{"formula": "Zr2CSi", "sg": "R-3m", "xc": "GGA-PBEsol", "density ρ [g/cm3]": 5.860, "⟨dNN⟩ [Å]": 2.424, "cell length a [Å]": 3.306, "c-axis lattice parameter [Å]": 19.99, "average Zr-site bond length (3 nearest neighbors) [Å]": 2.298}
{"formula": "MoPtTe4", "sg": "P-6m2", "xc": "rVV10", "density ρ [g/cm3]": 8.213, "⟨dNN⟩ [Å]": 2.772, "cell length a [Å]": 3.709, "c-axis lattice parameter [Å]": 13.60, "average Te-site bond length (3 nearest neighbors) [Å]": 2.772}
{"formula": "Ag3CuCo2Sn2", "sg": "P-4m2", "xc": "GGA-PBEsol", "density ρ [g/cm3]": 10.09, "⟨dNN⟩ [Å]": 2.685, "cell length a [Å]": 4.317, "c-axis lattice parameter [Å]": 6.559, "average Co-site bond length (12 nearest neighbors) [Å]": 2.825}
{"formula": "Sb2AlGaN4", "sg": "Pm", "xc": "GGA-PBE", "density ρ [g/cm3]": 5.471, "⟨dNN⟩ [Å]": 1.972, "cell length a [Å]": 5.633, "b [Å]": 3.257, "c-axis lattice parameter [Å]": 13.17, "cell angle beta (conventional cell) [deg]": 95.56}
{"formula": "CdO", "sg": "Fm-3m", "xc": "DFT-LDA", "density ρ [g/cm3]": 8.490, "⟨dNN⟩ [Å]": 2.324, "cell length a [Å]": 4.649, "average Cd-site bond length (6 nearest neighbors) [Å]": 2.324, "lab value": "density 8.21 g/cm³ (halite type), a = 4.7 Å"}
{"formula": "B4PAs2Sb", "sg": "Pmm2", "xc": "GGA-PBE", "density ρ [g/cm3]": 5.003, "⟨dNN⟩ [Å]": 2.045, "cell length a [Å]": 3.434, "b [Å]": 6.890, "c-axis lattice parameter [Å]": 4.852, "average B-site bond length (4 nearest neighbors) [Å]": 2.108}
{"formula": "TiO2", "sg": "C2221", "xc": "GGA-PBE", "density ρ [g/cm3]": 1.788, "⟨dNN⟩ [Å]": 1.819, "cell length a [Å]": 5.945, "b [Å]": 10.30, "c-axis lattice parameter [Å]": 9.693, "average Ti-site bond length (4 nearest neighbors) [Å]": 1.819, "lab value": "TiO2 (rutile, P42/mnm): density 4.24 g/cm³"}
{"formula": "spinel nickel orthogermanate", "case": "-0.8% biaxial strain in the (001) plane", "xc": "GGA-PBEsol", "density ρ [g/cm3]": 6.169, "⟨dNN⟩ [Å]": 1.860, "shortest Ge–neighbor distance in the first coordination shell [Å]": 1.793, "largest Ge–ligand distance in the first coordination shell [Å]": 1.793, "out-of-plane strain ε⊥ for the (001) orientation [%]": 0.831}